We ran r2SCAN+rVV10 on a vacuum-separated HfO2 (111) slab containing 5 cation layers and constructed from the monoclinic structure (space group P21/c) (εxx = εyy = -1.5%, clean slab) (remark: not checked against measurements) and found that its xx component of the bulk stress tensor at equal strain (x along the 7.15 Å in-plane cell vector, positive for tension) is -6.77 GPa, its in-plane normal stress of the equally strained bulk transverse to the 7.15 Å lattice vector (positive in tension) is -4.40 GPa, its magnitude of the in-plane shear stress along the 7.15 Å cell edge in the bulk crystal at the same strain is 1.08 GPa, its surface stress component parallel to the 7.15 Å lattice vector (positive = tensile) is 5.12 N/m, its τ⊥ (surface stress normal to the 7.15 Å cell edge, tension positive) is 1.76 N/m and its absolute value of the shear surface stress τxy with x parallel to the 7.15 Å lattice vector is 1.73 N/m.